orthorhombic PdIn2(010) surface (space group No. 70), t_film = 12.3 Å; vdW-DF3-opt2; calculated band gap: 0.00 eV
trigonal Zr2C (space group No. 164); HSE12s; density of states within about 0.4 eV of the Fermi energy: 0.572 states/eV per atom
tetragonal Fe5Co3 (space group No. 139); PET-OMat-S (machine-learned potential); atomic volume: 11.5 Å3/atom
FeSb2O6, (100)-oriented film, thickness ≈ 9 Å, S substituted for the outermost O; PBEsol; E_vac − E_CBM: 5.55 eV